DFT results

pristine (-111) facet of m-HfO₂, Cl atom (bonded to Mo, and to Hf of the surface; Cl-Mo 2.69 Å, Cl-surface Hf 2.54 Å) of intact adsorbed MoOCl4, θ = 0.76 nm⁻² / PBEsol ΔSCF on r²SCAN+rVV10 geometries (remark: its lab check passed, but had no case like this) / E_B(Cl 2p3/2) (adsorbate-free surface E_vac = 0, calibrated to one experimental line): 203.53 eV